First-principles data

Formula; Space group; Functional; Volume per atom [Å^3/atom]
Hf3AsN3; P-31m, trigonal; HSE06; 16